Calculated properties

Crystal & Space group & System & Functional & Remark & Formation energy [eV] \\
\hline
La6SnO12 & R-3 & neutral La interstitial, 38-atom cell, from the pure elements & DFT (LDA) & doubtful: it includes the strain energy of another functional's geometry & -8.4 \\